First-principles data

- InSb2S4Cl (C2/m, monoclinic): r²SCAN+rVV10 shear modulus 8 GPa, Young's modulus 22 GPa
- AlSi8S (P-3m1, trigonal): HSE06+D3 volume 19.9 Å³/atom
- Th2NiC2 (I4/mmm, tetragonal): DFT-r2SCAN energy of formation -0.46 eV/atom
- ScNb4C4H (I4/m, tetragonal): DFT-r2SCAN bulk modulus 224 GPa
- TiTa2O7 (C2/m): r²SCAN+U electronic permittivity 4.68, lowest optical vibration -382 cm⁻¹, highest vibration at Γ, with the longitudinal shift 1053 cm⁻¹, largest principal refractive index 2.21, largest principal Born charge of Ti 10.40 e
- CaLuHf2N4 (P2/m, monoclinic): DFT-r2SCAN bulk modulus 210 GPa
- Y2Cu3Ga5 (P4mm, tetragonal): DFT-PBEsol volume 16.9 Å³/atom
- Ca4Pb3Ti3Ta5O24F3 (P1, triclinic): r²SCAN with the gap of HSE06, with independent particles film's extinction coefficient k at 365 nm 0.00, film's refractive index n at 365 nm 2.39
- ZnBeS2 (I-42d, tetragonal), temperature: 300: r²SCAN+rVV10 lattice thermal conductivity along c at 300 K by the Boltzmann equation in r2SCAN 22.05 W/(m K)
- MgBeGeB5 (Cmce, orthorhombic): DFT-r2SCAN net moment 0.00 μB/atom
- Na3In2Hf4N8F (R-3m, rhombohedral): DFT-HSE06 lattice thermal conductivity along a at 300 K by the Boltzmann equation in HSE06 12.84 W/(m K), lattice thermal conductivity along b at 300 K by the Boltzmann equation in HSE06 12.84 W/(m K), lattice thermal conductivity along c at 300 K by the Boltzmann equation in HSE06 1.78 W/(m K), free path beyond which half of the heat is carried at 300 K by the Boltzmann equation in HSE06 18.3 nm, mean lattice thermal conductivity with one isotope of each element at 300 K by the Boltzmann equation in HSE06 9.20 W/(m K), share of the heat-carrying phonons' scattering that is by four-phonon collisions at 300 K by the Boltzmann equation in HSE06 11.5 %
- Cs2Cd2InAlTe6 (C2, monoclinic): DFT-HSE06 volume 40.4 Å³/atom
- Zn2SnAs2Se (I-4m2, tetragonal), temperature: 300: DFT-HSE06 lattice thermal conductivity in its best direction at 300 K by the Boltzmann equation in HSE06 15.87 W/(m K), mean lattice thermal conductivity with one isotope of each element at 300 K by the Boltzmann equation in HSE06 14.44 W/(m K), share of the heat-carrying phonons' scattering that is by four-phonon collisions at 300 K by the Boltzmann equation in HSE06 11.2 %, free path beyond which half of the heat is carried at 300 K by the Boltzmann equation in HSE06 177.0 nm, lattice thermal conductivity along a at 300 K by the Boltzmann equation in HSE06 15.87 W/(m K), lattice thermal conductivity along b at 300 K by the Boltzmann equation in HSE06 15.87 W/(m K)
- Sc2VMoC4 (P63/mmc): DFT-r2SCAN density 5.43 g/cm³, cohesive energy 6.66 eV/atom, states at Fermi level 0.394 per eV per atom
- ordered SnTe0.5Se0.5 (P2_1/m, monoclinic): r²SCAN+rVV10 bulk modulus 28 GPa
- InGaSe3 (Cm, monoclinic): r²SCAN+rVV10 shear modulus 18 GPa, Young's modulus 46 GPa